{"formula": "Ir thermal ALD on Ir(111) with Ir(C₂H₄)₂(acac) as precursor and N₂O as co-reactant", "case": "doses: 10 Pa for 2 s then 100 Pa for 10 s, with 5 s purges, acac: acetylacetonate", "xc": "a mean-field microkinetic model on rev-vdW-DF2 (worse than guessing on published processes)", "remark": "this model missed its lab check; depends on steps whose barriers are unknown; the model has no sink for the precursor's carbon, so any that stays limits growth; etching; that may be false, as this functional puts deposition too far uphill; the outcome rests on a by-product's vapour pressure, which is very unsure; etching may be this functional's error", "net Ir loading per cycle at T = 400 °C [atoms/nm²]": -0.38}